DFT results

We ran DFT (r2SCAN) on Ta in an interstitial position in cubic scandium oxide (space group Ia-3) and found that its distance from the Ta atom to its nearest neighbour, O (charge -1) is 2.21 Å.